DFT results

| Compound | Case | Theory | Remark | Arrhenius activation energy of molecular desorption at 250 °C [eV] | log10 of the rate coefficient for molecular desorption in s⁻¹ at 150 °C | log10 of the rate coefficient for molecular desorption in s⁻¹ at 250 °C | log10 of the rate coefficient for molecular desorption in s⁻¹ at 350 °C | log10 of the rate coefficient for molecular desorption in s⁻¹ at 450 °C |
|---|---|---|---|---|---|---|---|---|
| H/O/TiN(111) with a full O layer on the next-layer N sites and an H:O ratio of 1:3, H sitting on O | butanal adsorbed, 0.93 nm² surface unit cell | transition-state theory on rev-vdW-DF2//r2SCAN+rVV10 | not checked against measurements | 0.59 | 10.3 | 11.6 | 12.5 | 13.2 |